{"compound": "Ag2SiS3", "space_group": "P21/c, #14", "method": "HSE", "calculated minimum direct band gap [eV]": 2.763}
{"compound": "IrTeF", "space_group": "P3m1", "method": "r2SCAN+D3(BJ)", "bulk modulus B_0 [GPa]": 62}
{"compound": "HfZrSeO5", "space_group": "Pm, #6", "system": "uniaxial strain ∥ [010]: -1.5%", "method": "rev-vdW-DF2", "CBM effective mass [m_e]": 0.54}
{"compound": "half-Heusler ErNiBi", "space_group": "F-43m", "method": "GGA-PBEsol", "bulk modulus B_0 [GPa]": 81}
{"compound": "CaTiCl6", "space_group": "R-3", "method": "GGA-PBEsol", "formation enthalpy [eV/atom]": -1.9}
{"compound": "Sr5PbS6", "space_group": "P-31m, #162", "method": "GGA-PBEsol", "hole effective mass (harmonic mean over directions) [m_e]": 0.592, "shear modulus (VRH average) [GPa]": 29.83, "isotropic Young's modulus in the Voigt–Reuss–Hill (VRH) scheme [GPa]": 75.27, "elastic stiffness constant C11 [GPa]": 85.07, "elastic stiffness constant C12 [GPa]": 38.09}
{"compound": "Ca2LaPt2PdGe3", "space_group": "Amm2, #38", "system": "at the lattice parameters of Ca2LaPt2PdSn3", "method": "PBEsol+DMFT", "calculated bandgap energy [eV]": 0.0}
{"compound": "HfZrCo2Pt2Zn2", "space_group": "P-4m2", "system": "on the lattice of HfZrCo2Ni2Zn2", "method": "r²SCAN", "calculated bandgap energy [eV]": 0.0}